compound & theory & remark & result \\
\hline
film of IrO$_2$(100) on Sb$_2$TeSe$_2$(0001) & r2SCAN+rVV10 & this method failed a lab check: work of separation & work of separation (WoS) 0.936 J m-2 \\
Ru$_2$Si on CdS(0001) & r2SCAN with HSE06 band edges & this method failed a lab check: a barrier's change between two contacts on one III–V crystal; this method failed a lab check: a barrier's change between two nitrides or other such compounds on Si or Ge & Φ$_{Bn}$ 0.812 eV; Φ$_{Bp}$ 1.35 eV \\
Im-3m Nb(111) on P-1 In4Sn3O12(001) & r2SCAN+rVV10 & - & shortest interatomic distance across the interface 2.01 angstrom; interface dipole barrier -0.786 eV \\
TaO$_2$(101) contact to polar orthorhombic ZrO$_2$(210), coincidence cell 2 & r2SCAN+rVV10 with HSE06 band edges & this method failed a lab check: a barrier's change between two metals on one substrate & Φ$_{Bn}$ 1.07 eV; Φ$_{Bp}$ 4.44 eV \\
Ge/Si$_{0.53125}$Ge$_{0.46875}$ on Ge(110) & HSE06+SOC & - & band offset CBM(Si$_{0.53125}$Ge$_{0.46875}$) − CBM(Ge) -0.157 eV; band offset VBM(Ge) − VBM(Si$_{0.53125}$Ge$_{0.46875}$) 0.330 eV; calculated bandgap of Ge 0.716 eV; calculated bandgap of Si$_{0.53125}$Ge$_{0.46875}$ 0.889 eV \\
film of KI(100) on SrTiO$_3$(100) & r2SCAN+rVV10 & - & work of separation (WoS) 0.364 J m-2; shortest interatomic distance across the interface 2.91 angstrom; interface dipole barrier -0.0258 eV \\
Fm-3m Al(100) on Ia-3 Dy2O3(110) & r2SCAN+rVV10 with HSE06 band edges & this method failed a lab check: a barrier's change between two metals on one substrate; 4f levels left out & Φ$_{Bn}$ 1.15 eV; Φ$_{Bp}$ 4.34 eV \\
Li$_3$TaO$_4$(001) with a Si(100) overlayer & r2SCAN+rVV10 with HSE06 band edges & - & band offset VBM(Si) − VBM(Li$_3$TaO$_4$) 3.96 eV; band offset CBM(Si) − CBM(Li$_3$TaO$_4$) -1.08 eV \\
monolayer GeSe on an Ag(111) electrode & r2SCAN+rVV10 & - & rigid work of separation 0.903 J m-2; monolayer–substrate separation 2.72 angstrom; contact work function 4.47 eV; vacuum level change (sheet-covered minus bare surface) -0.139 eV \\
RuAl(110) in contact with Sc$_2$O$_3$(110) & r2SCAN+rVV10 & - & equilibrium interfacial distance d$_0$ 2.16 angstrom \\
film of Au(111) on SrCaGe(100) & r2SCAN+rVV10 & this method failed a lab check: work of separation & work of separation (WoS) 1.87 J m-2 \\
TiS$_2$(0001) with a ScVO$_4$(100) overlayer & r2SCAN+rVV10 with HSE06 band edges & - & band offset VBM(ScVO$_4$) − VBM(TiS$_2$) -2.54 eV; band offset CBM(ScVO$_4$) − CBM(TiS$_2$) 0.985 eV \\